First-principles data

Within DFT-PBEsol, orthorhombic Li2MgBr4 (space group Cmmm) is found to have a ΔE_f of -1.67 eV per atom.
monoclinic SnTaNbO6 (space group Cm) ((001) in-plane biaxial strain of -1%) was studied in DFT-r2SCAN, where its atomic volume equals 14.8 Å3/atom.
Within MACE-MPA-0 (machine-learned potential), trigonal KCu3O2 (space group P-3m1) is found to have a G_Hill of 10.48 GPa, an E_Hill of 28.46 GPa, a c11 of 58.37 GPa, a c12 of 30.55 GPa, a c13 of 19.72 GPa and a c33 of 48.86 GPa.
Within PET-OMat-S (machine-learned potential), rhombohedral Ti2PtAl3 (space group R-3m) is found to have a bulk modulus B_0 of 136 GPa.
trigonal Pt3Pd2Cu (space group P-3m1) was studied in EAM (force field) (remark: without LO-TO splitting), where its highest Γ-point phonon frequency equals 231 cm^-1.
tetragonal TiNb5Sb2 (space group P-4m2) was studied in DFT-r2SCAN, where its atomic volume equals 18.3 Å3/atom.
Within DFT-PBEsol, tetragonal InGaAl2N4 (space group P-42m) (at p = 10 GPa) is found to have a frequency of the lowest Γ-point optical mode (negative values denote imaginary frequencies) of 151.2 cm^-1, an average lattice thermal conductivity at 300 K of 103.2 W/mK, a phonon thermal conductivity perpendicular to the c-axis at 300 K of 111.6 W/mK, a κ_L along the c axis at 300 K of 86.44 W/mK and an isotropic average of the lattice thermal conductivity tensor at 300 K in the absence of isotopic disorder of 106.2 W/mK.
cubic MgSr2Zn (space group Fm-3m) was studied in DFT-HSE06, where its bulk modulus B_0 equals 21 GPa.